Si-Cl cleavage reaction between the HF2⁻ anion and halogen-etched silicon in aqueous media (cluster model: Si(SiH3)3-Cl), 3 extra explicit H2O, [etchant] = 1 M, associative pathway by PBE0-D3(BJ)/SMD//B3LYP-D4 (remark: this method missed its lab check) -> Gibbs energy barrier at 25 °C (largest rise from the reactants or any minimum reached first) 32.2 kJ/mol, log10 of the Eyring rate per bond in s⁻¹ (25 °C, 1 mol/L of etchant) 7.2
cleavage of Si(SiH3)(OH)2-H at the Si-H bond by OH⁻ in the presence of N(CH3)4⁺ in aqueous solution, as a model of silicon, associative mechanism, 3 additional explicit waters, preformed etchant complex at 1 mol/L by PBE0-D3(BJ)/SMD//B3LYP-D4 (remark: this method missed its lab check) -> Gibbs energy barrier at 25 °C (largest rise from the reactants or any minimum reached first) 45.4 kJ/mol, log10 of the Eyring rate per bond in s⁻¹ (25 °C, 1 mol/L of preassociated etchant) 4.8
wet-etch step in which water, helped by NH3, breaks the Si-Si bond of Si(OH)F-Si on an edge of a ten-atom silicon cluster terminated by H (cluster model of the (100) Si face), 3 extra explicit H2O, [etchant] = 1 M, associative pathway by ωB97M-V/SMD//B3LYP-D4 (remark: this method missed its lab check) -> Gibbs energy barrier at 25 °C (largest rise from the reactants or any minimum reached first) 42.5 kJ/mol, log10 of the Eyring rate per bond in s⁻¹ (25 °C, 1 mol/L of etchant) 5.3, log10 of the second-order Eyring rate constant per bond in L mol⁻¹ s⁻¹ (25 °C, dilute limit) 5.3
attack of HF2⁻ on SiF3-OSn(OH)3 (a cluster representing tin silicate) that breaks the Si–O bond in water, extra explicit waters: 3, etchant: 1 M, mechanism: associative, path: alternative to the lowest found by ωB97M-V/SMD//B3LYP-D4 (remark: this method missed its lab check; the metal has fewer neighbors than in many solids, so may react far more easily than its film; the metal may hold too few waters; forms with a further bridge, which can be much lower, were left out) -> Gibbs energy barrier at 25 °C (largest rise from the reactants or any minimum reached first) 46.0 kJ/mol
the aqueous oxidation of the Ge-Sn bond of GeF3-SnH3 (a cluster model of GeSn) by HO2⁻, 3 further explicit waters, etchant at 1 mol/L, a second alternative to the lowest path found, multistep oxidation by ωB97M-V/C-PCM//B3LYP-D4 (remark: this method missed its lab check; rough, as a constrained structure stands in for a saddle; probably too high, as this functional overestimates saddles with a long O-O bond) -> Gibbs energy barrier at 25 °C (largest rise from the reactants or any minimum reached first) 96.8 kJ/mol
aqueous cleavage of the Si-H bond of Si(OH)-H on an edge of a ten-atom cage cut from silicon and capped with H, as on a (100) face (a cluster model of silicon) by OH⁻ with N(CH3)4⁺, associative mechanism, 3 additional explicit waters, preformed etchant complex at 1 mol/L by PBE0-D3(BJ)/SMD//B3LYP-D4 (remark: this method missed its lab check) -> Gibbs energy barrier at 25 °C (largest rise from the reactants or any minimum reached first) 56.6 kJ/mol, log10 of the Eyring rate per bond in s⁻¹ (25 °C, 1 mol/L of preassociated etchant) 2.9
aqueous cleavage of the Si-O bond of Si(C(CH3)3)(OH)2-OSiH3 (a cluster model of a low-k film or a silane's monolayer) by water, extra explicit H2O: 3, medium: pure water, mechanism: associative by PBE0-D3(BJ)/SMD//B3LYP-D4 (remark: this method missed its lab check) -> Gibbs energy barrier at 25 °C (largest rise from the reactants or any minimum reached first) 115.3 kJ/mol, log10 of the Eyring rate per bond in s⁻¹ (25 °C, in pure water) -7.4
Si–Si scission by aqueous NH4⁺/HF2⁻ in SiF3-SiH3 (Si cluster model), 3 more waters included explicitly, 1 mol dm⁻³ etchant with its components already associated, proceeds associatively, not by the lowest path found by ωB97M-V/C-PCM//B3LYP-D4 (remark: this method missed its lab check) -> Gibbs energy barrier at 25 °C (largest rise from the reactants or any minimum reached first) 76.0 kJ/mol
reaction Al(OH)2(H2O)-OAl(OH)2(H2O) + CH3COOH (aq, Al-O cleavage, Al2O3 cluster model), 1 M etchant, 3 more waters treated explicitly, bond from the metal to the incoming group forms first by ωB97M-V/C-PCM//B3LYP-D4 (remark: this method missed its lab check; the metal has fewer neighbors than in many solids, so may react far more easily than its film; the metal may hold too few waters; ωB97M-V's barriers on metals are below measured ones; forms with a further bridge, which can be much lower, were left out) -> Gibbs energy barrier at 25 °C (largest rise from the reactants or any minimum reached first) 57.9 kJ/mol, log10 of the Eyring rate per bond in s⁻¹ (25 °C, 1 mol/L of etchant) 2.7
Sc–O bond cleavage in Sc(OH)F(H2O)-OSc(OH)2(H2O) (a cluster model of Sc2O3) by HCl in aqueous solution, with 3 extra waters treated explicitly, 1 mol L⁻¹ preassembled etchant, metal first coordinates the incoming group by PBE0-D3(BJ)/SMD//B3LYP-D4 (remark: this method missed its lab check; the metal has fewer neighbors than in many solids, so may react far more easily than its film; the metal may hold too few waters; ωB97M-V's barriers on metals are below measured ones; forms with a further bridge, which can be much lower, were left out) -> Gibbs energy barrier at 25 °C (largest rise from the reactants or any minimum reached first) 45.3 kJ/mol, log10 of the Eyring rate per bond in s⁻¹ (25 °C, 1 mol/L of preassociated etchant) 4.8
the aqueous cleavage of the Ti-O bond of TiF3-OTi(OH)3 (a cluster model of TiO2) by H3PO4, 3 further explicit waters, etchant at 1 mol/L, an alternative to the lowest path found, a path on which the metal first binds the new group by ωB97M-V/SMD//B3LYP-D4 (remark: this method missed its lab check; the metal has fewer neighbors than in many solids, so may react far more easily than its film; the metal may hold too few waters; ωB97M-V's barriers on metals are below measured ones; forms with a further bridge, which can be much lower, were left out) -> Gibbs energy barrier at 25 °C (largest rise from the reactants or any minimum reached first) 56.3 kJ/mol
the aqueous cleavage of the Ti-N bond of TiF3-NH2 (a cluster model of the oxidised surface of a nitride of Ti) by OH⁻, 3 further explicit waters, etchant at 1 mol/L, hydrolysis by DLPNO-CCSD(T)/CBS//B3LYP-D4 plus ωB97M-V/SMD solvation (remark: this method missed its lab check; the metal has fewer neighbors than in many solids, so may react far more easily than its film; the metal may hold too few waters; ωB97M-V's barriers on metals are below measured ones) -> Gibbs energy barrier at 25 °C (largest rise from the reactants or any minimum reached first) 34.4 kJ/mol, log10 of the Eyring rate per bond in s⁻¹ (25 °C, 1 mol/L of etchant) 6.8
aqueous oxidation of the Si-C bond in Si(OH)F2-CH2SiH3, a cluster model of SiC or SiCO, by peracetic acid, stepwise oxidation mechanism, 3 additional explicit waters, etchant concentration 1 mol/L by r2SCAN-D4/SMD//B3LYP-D4 (remark: this method missed its lab check) -> Gibbs energy barrier at 25 °C (largest rise from the reactants or any minimum reached first) 73.9 kJ/mol, log10 of the Eyring rate per bond in s⁻¹ (25 °C, 1 mol/L of etchant) -0.2
the aqueous cleavage of the Si-O bond of Si(OSiH3)F2-OSiH3 (a cluster model of SiO2) by HF2⁻, 2 further explicit waters, etchant at 1 mol/L, associative path by DLPNO-CCSD(T)/CBS//B3LYP-D4 plus ωB97M-V/SMD solvation (remark: this method missed its lab check) -> Gibbs energy barrier at 25 °C (largest rise from the reactants or any minimum reached first) 41.4 kJ/mol, log10 of the Eyring rate per bond in s⁻¹ (25 °C, 1 mol/L of etchant) 5.5
Ge–O bond cleavage in Ge(OH)3-OSiH3 (a cluster model of SiGe oxide) by H3PO4 in aqueous solution, with 1 additional explicit H₂O, etchant 1 mol/L, alternative associative mechanism, not the lowest-barrier path found by ωB97M-V/SMD//B3LYP-D4 (remark: this method missed its lab check) -> Gibbs energy barrier at 25 °C (largest rise from the reactants or any minimum reached first) 48.3 kJ/mol
W–O bond cleavage in WO2(OH)-OWO2OH (a cluster model of WO3) by H3PO4 in aqueous solution, no further explicit waters, etchant at 1 mol/L, an alternative to the lowest path found, a path on which the metal first binds the new group by r2SCAN-D4/SMD//B3LYP-D4 (remark: this method missed its lab check; the metal has fewer neighbors than in many solids, so may react far more easily than its film; the metal may hold too few waters; ωB97M-V's barriers on metals are below measured ones; forms with a further bridge, which can be much lower, were left out) -> Gibbs energy barrier at 25 °C (largest rise from the reactants or any minimum reached first) 33.0 kJ/mol
Si-H cleavage by NH2O⁻(aq) in Si(SiH3)F2-H (cluster model for Si), extra explicit waters: 3, etchant: 1 M, mechanism: associative, path: alternative to the lowest found by LC-ωPBE-D3(BJ)/SMD//B3LYP-D4 (remark: this method missed its lab check; rough, as a constrained structure stands in for a saddle) -> Gibbs energy barrier at 25 °C (largest rise from the reactants or any minimum reached first) 58.0 kJ/mol
the aqueous cleavage of the Si-Si bond of SiH2(OH)-SiH3 (a cluster model of silicon) by water (helped by H3PO4), 3 further explicit waters, etchant at 1 mol/L, an alternative to the lowest path found, associative path by r2SCAN-D4/SMD//B3LYP-D4 (remark: this method missed its lab check) -> Gibbs energy barrier at 25 °C (largest rise from the reactants or any minimum reached first) 116.2 kJ/mol
aqueous cleavage of the Si-C bond of Si(OH)F2-CH2SiH3 (a cluster model of SiC or SiCO) by F⁻ with NH4⁺, associative mechanism, 3 additional explicit waters, preformed etchant complex at 1 mol/L by ωB97M-V/SMD//B3LYP-D4 (remark: this method missed its lab check; B3LYP-D4 and ωB97M-V disagree, so the saddle may be misplaced) -> Gibbs energy barrier at 25 °C (largest rise from the reactants or any minimum reached first) 135.7 kJ/mol, log10 of the Eyring rate per bond in s⁻¹ (25 °C, 1 mol/L of preassociated etchant) -11.0
aqueous cleavage of the Si-O bond of Si(OH)2-O in the ring Si(OH)2O(SiH2O) (a cluster model of strained SiO2) by F⁻ with NH4⁺, associative mechanism, 3 additional explicit waters, preformed etchant complex at 1 mol/L by PBE0-D3(BJ)/SMD//B3LYP-D4 (remark: this method missed its lab check) -> Gibbs energy barrier at 25 °C (largest rise from the reactants or any minimum reached first) 22.5 kJ/mol, log10 of the Eyring rate per bond in s⁻¹ (25 °C, 1 mol/L of preassociated etchant) 8.9
Si–F bond scission via acid hydrolysis with H3O⁺(aq) in the post-halogen-etch silicon model cluster Si(SiH3)3–F, 4 extra explicit H2O, [etchant] = 1 M, associative pathway by PBE0-D3(BJ)/SMD//B3LYP-D4 (remark: this method missed its lab check; rough, as its top isn't a saddle; probably too high, as the hydronium must stay beside the bond) -> Gibbs energy barrier at 25 °C (largest rise from the reactants or any minimum reached first) 76.9 kJ/mol, log10 of the Eyring rate per bond in s⁻¹ (25 °C, 1 mol/L of etchant) -0.7
aqueous cleavage of the In-O bond of In(OH)2(H2O)-OSn(OH)3 (a cluster model of an oxide of In, Ga, Zn or Sn, such as IGZO or ITO) by OH⁻, 3 additional explicit water molecules, 1 M etchant, hydrolysis by ωB97M-V/C-PCM//B3LYP-D4 (remark: this method missed its lab check; the metal has fewer neighbors than in many solids, so may react far more easily than its film; the metal may hold too few waters; ωB97M-V's barriers on metals are below measured ones; forms with a further bridge, which can be much lower, were left out) -> Gibbs energy barrier at 25 °C (largest rise from the reactants or any minimum reached first) 35.6 kJ/mol, log10 of the Eyring rate per bond in s⁻¹ (25 °C, 1 mol/L of etchant) 6.6
Ge-H cleavage, GeH2(SiH3)-H cluster for SiGe, acid hydrolysis with H3O⁺, aqueous, microsolvated by 3 additional H2O, c(etchant) = 1 mol/L, direct path without an adduct by ωB97M-V/C-PCM//B3LYP-D4 (remark: this method missed its lab check; ωB97M-V's barriers for Ge and SiGe are far above those from measured etch rates) -> Gibbs energy barrier at 25 °C (largest rise from the reactants or any minimum reached first) 148.7 kJ/mol, log10 of the Eyring rate per bond in s⁻¹ (25 °C, 1 mol/L of etchant) -13.3
breaking of the silicon-silicon bond in SiF3-SiH(SiH3)2 (a molecular model of silicon) by the F⁻ ion in water, extra explicit waters: 3, etchant: 1 M, mechanism: associative, path: alternative to the lowest found by DLPNO-CCSD(T)/CBS//B3LYP-D4 plus ωB97M-V/SMD solvation (remark: this method missed its lab check; rough, as a constrained structure stands in for a saddle) -> Gibbs energy barrier at 25 °C (largest rise from the reactants or any minimum reached first) 67.6 kJ/mol
attack of HF2⁻, accompanied by NH4⁺, that cleaves the Ge–Si bond of Ge(SiH3)2(OH)-SiH3 (a molecular model of SiGe) in water, 3 additional explicit water molecules, 1 M preassociated etchant, direct pathway without an adduct, not the lowest pathway found by PBE0-D3(BJ)/SMD//B3LYP-D4 (remark: this method missed its lab check; ωB97M-V's barriers for Ge and SiGe are far above those from measured etch rates) -> Gibbs energy barrier at 25 °C (largest rise from the reactants or any minimum reached first) 154.1 kJ/mol
aqueous Si-Cl bond hydrolysis in the halogen-etched Si model cluster Si(SiH3)3-Cl, in water alone, 1 additional explicit solvent water, direct route with no adduct by ωB97M-V/SMD//B3LYP-D4 (remark: this method missed its lab check; rough, as its top isn't a saddle; a lower path may exist) -> Gibbs energy barrier at 25 °C (largest rise from the reactants or any minimum reached first) 84.3 kJ/mol, log10 of the Eyring rate per bond in s⁻¹ (25 °C, in pure water) -2.0
wet-etch step in which aqueous HF2⁻ cleaves Ge(OH)3-F at the Ge-F bond, 3 extra explicit H2O, [etchant] = 1 M, associative pathway by ωB97M-V/SMD//B3LYP-D4 (remark: this method missed its lab check) -> Gibbs energy barrier at 25 °C (largest rise from the reactants or any minimum reached first) 24.8 kJ/mol, log10 of the Eyring rate per bond in s⁻¹ (25 °C, 1 mol/L of etchant) 8.4
wet-etch step in which aqueous OH⁻ breaks the Ge-O bond of the SiGe oxide model Ge(OH)3-OSiH3, extra explicit waters: 4, etchant: 1 M, mechanism: associative, path: alternative to the lowest found by ωB97M-V/C-PCM//B3LYP-D4 (remark: this method missed its lab check) -> Gibbs energy barrier at 25 °C (largest rise from the reactants or any minimum reached first) 28.1 kJ/mol